Calculated properties

formula  system  functional  remark  std. dev. of E$_{form}$ over sites bordering voids at charge 0 [eV]
interstitial N$_{2}$ molecule in a-GaZnO with Ga:Zn = 2:1  Fermi level at the CBM, referenced to gas-phase N$_{2}$  HSE06 (relaxed in HSE06)  a learned potential made the glass; not checked against measurements; without dispersion  0.36